Computed values

diamond-cubic Ge [Fd-3m], S on Ge's site next to Sb on Ge's site, at the measured lattice, charge +1, atom: Ge with 1 S at 2.39 Å and 3 Ge at 2.44 to 2.47 Å, 2.4 Å from the defect by r²SCAN -> ground-state Bader charge of Ge 0.25 e, defect-induced change in the Bader charge on germanium 0.25 e